{"compound": "low-cristobalite AlPO4", "space_group": "C2221", "method": "hybrid DFT (HSE06)", "calculated minimum vertical gap between the valence and conduction bands [eV]": 7.47}